First-principles data

We ran rVV10 on S4 Se2 Ti1 Zr2 (Cm) (remark: without LO-TO splitting) and found that its highest optical phonon frequency at Γ is 321 1/cm. When Zr4CN (I41md) is calculated with PET-OMat-S (machine-learned potential) (remark: without LO-TO splitting), the highest optical phonon frequency at Γ is 553 1/cm. When Cu2 In2 Sn1 (C2/c) is calculated with r2SCAN (remark: without LO-TO splitting), the highest optical phonon frequency at Γ is 215 1/cm. When Co4 Ir3 (R3m) is calculated with PBEsol (remark: without LO-TO splitting), the highest optical phonon frequency at Γ is 286 1/cm. When As1 Cu1 O1 Pd1 (P4/nmm) is calculated with MACE-MPA-0 (machine-learned potential) (remark: without LO-TO splitting), the highest optical phonon frequency at Γ is 449 1/cm. When TiNb2Ga2 (P4/mbm) is calculated with PBEsol (remark: without LO-TO splitting), the highest optical phonon frequency at Γ is 316 1/cm. When Au2 Ga1 Te3 (Cc) is calculated with PET-OMAD-S (machine-learned potential) (remark: without LO-TO splitting), the highest optical phonon frequency at Γ is 197 1/cm. We ran PBEsol on ordered Ta0.5Nb0.5W0.5Mo1.5 (P21/m) (remark: without LO-TO splitting) and found that its highest optical phonon frequency at Γ is 263 1/cm.